First-principles data

Calculations on the (100) Ce₂Pd₂In surface (space group P4/mbm) (thickness t = 3.8 Å) with MACE-MPA-0 (machine-learned potential) yield a surface energy per unit area of 1.1 J/m2.
With r²SCAN, we obtain for a neutral magnesium antisite on the yttrium site in Mg₉LaY₂ (space group C2/m) (36-site supercell, all Δμ = 0 relative to the elemental phases) a formation energy E_f of 0.5 eV.
Calculations on an atomically thin sheet of AsP₃ (space group Pm) (4-layer) with r²SCAN (remark: doubtful) yield a workfunction of 4.2 eV.
With GGA-PBEsol, we obtain for Hf₄C₃S (space group P6₃/mmc) a density of states N(E) averaged over approximately EF ± 0.4 eV of 0.263 states/eV per atom.